First-principles data

Calculations on the reaction P-O + CH3OH → P-OCH3 + H-O of one molecule with one P-O bond in Si$_{28}$B$_6$P$_4$O$_{75}$ model of BPSG with three B and two P for every 14 Si (at one 1.57 Å bond picked for a low product, with the attacked P bonded to 4 O, and the leaving O to 1 P and 1 Si at an angle of 151° to the bond, with the molecule beside it, before it reacts) with r2SCAN+rVV10 (remark: the glass is a bond-switching model) yield a distance from the attacked P to the leaving O of 1.56 Å, a distance from the attacked P to the molecule's O of 3.71 Å, a distance from the molecule's O to the transferred H of 0.98 Å and a distance from the leaving O to the transferred H of 4.07 Å.